DFT results

* Al3GaP4 (space group P-43m), substitutional Sr impurity at the Ga site (SrGa), alloy with an ordered atomic arrangement: DD-RSH-CAM (remark: this method missed its lab check on levels) zero-phonon line (ZPL) for electron capture at q = 0 1.67 eV, Franck-Condon shift d_FC for capture of an electron by a center of charge 0 0.23 eV, mean energy of the phonons coupled to electron capture by a center of charge 0 35 meV, classical ΔE_b for nonradiative electron capture at charge 0 2.23 eV, emission peak energy for radiative electron capture in charge state 0 1.44 eV, emission FWHM at room temperature for electron capture in charge state 0 0.28 eV
* AlGa3P4 (space group P-43m), Mn at an interstitial site (Mn(i)), alloy with an ordered atomic arrangement: r2SCAN with HSE06 band edges (remark: a lower state may be missing) zero-phonon line for hole capture in charge state +1 1.19 eV, reorganisation energy λ for hole capture by a centre of charge +1 0.16 eV, average vibrational quantum for hole capture by a center of charge +1 31 meV, lower-bound Huang-Rhys factor for capture of a hole by the defect with charge +1 5.1, classical NMP hole-capture barrier (initial charge state +1) 1.66 eV, FWHM at room temperature of the luminescence from hole capture by a centre of charge +1 0.23 eV